First-principles data

r2SCAN on HSE06 geometries predicts that Cu_{Si} in α-quartz SiO2 (space group P3221, no. 154) (spin-1/2 center with charge -2 and roughly C2 symmetry) has a net spin magnetization summed over all Cu sites of 0.75 electrons, a net spin magnetization summed over all O sites of 0.23 electrons and a net spin magnetization summed over all Si sites of 0.01 electrons. r2SCAN on HSE06 geometries predicts that Cu_{Ti} in anatase TiO2 (space group I41/amd, no. 141) (-1 charge state, S = 1, approximate D2d symmetry) has a net spin magnetization summed over all Cu sites of 1.02 electrons, a net spin magnetization summed over all O sites of 0.92 electrons and a net spin magnetization summed over all Ti sites of 0.06 electrons. r2SCAN on HSE06 geometries predicts that Cu on Zn's site in wurtzite ZnO (space group P63mc) (charge +1, spin 1, about C1 symmetry) has a net spin magnetization summed over all Cu sites of 0.90 electrons, a net spin magnetization summed over all O sites of 1.00 electrons and a net spin magnetization summed over all Zn sites of 0.11 electrons. DD-PBE0 on HSE06 geometries gives Cu_{Si} in Si (+1 charge state, spin-1, near-C_3v symmetry) (remark: the ground state is unsure) a net spin magnetization summed over all Cu sites of 0.33 electrons and a net spin magnetization summed over all Si sites of 1.67 electrons.